DFT results

Calculations on tetragonal Mo₄Cr₅ (I4/mmm) with r2SCAN yield a modulus of rigidity (G) of 114 GPa and a Young modulus of 278 GPa.
Calculations on Cr3Ni12Zn (P4/mmm) with r2SCAN yield a modulus of rigidity (G) of 97 GPa and a Young modulus of 249 GPa.
Calculations on triclinic Li₁₂Fe₄TaO₃(HPO₄)₃(PO₄)₄(OH) (P1) with r2SCAN+U yield a modulus of rigidity (G) of 39 GPa and a Young modulus of 99 GPa.
Calculations on tetragonal ZnBeO₂ (I4̄2d) with r2SCAN yield a modulus of rigidity (G) of 89 GPa and a Young modulus of 229 GPa.
With r2SCAN, we obtain for tetragonal Pd₄Au₃In (I4/mmm) a modulus of rigidity (G) of 43 GPa and a Young modulus of 119 GPa.
With r2SCAN+rVV10, we obtain for tetragonal tetrasulphur dinitride (P4₂nm) a modulus of rigidity (G) of 9 GPa and a Young modulus of 23 GPa.
Calculations on cubic Ta₂WRe (Fm3̄m) with r2SCAN yield a modulus of rigidity (G) of 124 GPa and a Young modulus of 324 GPa.
With r2SCAN+rVV10, we obtain for LiAgO (I4/mmm) a modulus of rigidity (G) of 26 GPa and a Young modulus of 70 GPa.
With r2SCAN, we obtain for inverse perovskite Ti₃AlN a modulus of rigidity (G) of 28 GPa and a Young modulus of 81 GPa.
Calculations on rhombohedral AgGeAsSe (R3m) with r2SCAN yield a modulus of rigidity (G) of 20 GPa and a Young modulus of 55 GPa.
Calculations on Dy3Mn2Co7 (R-3m) with r2SCAN yield a modulus of rigidity (G) of 35 GPa and a Young modulus of 96 GPa.
With r2SCAN, we obtain for tetragonal Hf₂ZnSb₃ (P4̄m2) a modulus of rigidity (G) of 55 GPa and a Young modulus of 139 GPa.
Calculations on rhombohedral Ag₃Tl₃P₂ (R3̄m) with r2SCAN+rVV10 yield a modulus of rigidity (G) of 9 GPa and a Young modulus of 25 GPa.
With r2SCAN+rVV10, we obtain for monoclinic NdSb₃Se₆ (P2₁/m) a modulus of rigidity (G) of 13 GPa and a Young modulus of 35 GPa.
With r2SCAN, we obtain for tetragonal ordered Mg₀.₂Hg₀.₈Te (I4̄m2) a modulus of rigidity (G) of 14 GPa and a Young modulus of 37 GPa.
With r2SCAN, we obtain for cubic MnCo (Pm3̄m) a modulus of rigidity (G) of 119 GPa and a Young modulus of 300 GPa.
Calculations on tetragonal Ba₂HfTiO₆ (P4mm) with r2SCAN yield a modulus of rigidity (G) of 101 GPa and a Young modulus of 249 GPa.
With r2SCAN+rVV10, we obtain for hexagonal Zr₅Ge₃ (P6₃/mcm) a modulus of rigidity (G) of 83 GPa and a Young modulus of 205 GPa.
With r2SCAN+rVV10, we obtain for cubic CuPt₂Se₄ (Fd3̄m) a modulus of rigidity (G) of 28 GPa and a Young modulus of 78 GPa.
With r2SCAN+rVV10, we obtain for triclinic AgZn₃GaSe₅ (P1) a modulus of rigidity (G) of 24 GPa and a Young modulus of 65 GPa.
With r2SCAN+rVV10, we obtain for Pb24CuSn7Te32 (R3m) a modulus of rigidity (G) of 21 GPa and a Young modulus of 53 GPa.
With r2SCAN+U, we obtain for monoclinic Sr₇Cu₈SnO₁₆ (C2) a modulus of rigidity (G) of 47 GPa and a Young modulus of 124 GPa.
Calculations on NiAs-type titanium monoarsenide (P6₃/mmc) with r2SCAN+rVV10 yield a modulus of rigidity (G) of 74 GPa and a Young modulus of 187 GPa.
Calculations on orthorhombic Sc₄ZnS₂ (Cmcm) with r2SCAN yield a modulus of rigidity (G) of 46 GPa and a Young modulus of 117 GPa.
Calculations on rhombohedral Y₂Pt₃Cu (R3̄m) with r2SCAN yield a modulus of rigidity (G) of 70 GPa and a Young modulus of 183 GPa.
With PBEsol, we obtain for Fe6Si2B (P-62m) a modulus of rigidity (G) of 98 GPa and a Young modulus of 257 GPa.
With r2SCAN+U, we obtain for MoO2 (Pnma) a modulus of rigidity (G) of 78 GPa and a Young modulus of 205 GPa.
With r2SCAN, we obtain for CuZr4S8 (P3m1) a modulus of rigidity (G) of 29 GPa and a Young modulus of 71 GPa.
Calculations on Tb2NiGa (Amm2) with r2SCAN yield a modulus of rigidity (G) of 21 GPa and a Young modulus of 56 GPa.
Calculations on tetragonal Cu₂Sn (P4/nmm) with r2SCAN yield a modulus of rigidity (G) of 38 GPa and a Young modulus of 102 GPa.
With r2SCAN, we obtain for monoclinic Zr₂Nb₂C₃ (C2/m) a modulus of rigidity (G) of 140 GPa and a Young modulus of 343 GPa.
With r2SCAN, we obtain for cubic LuRu (Pm3̄m) a modulus of rigidity (G) of 57 GPa and a Young modulus of 149 GPa.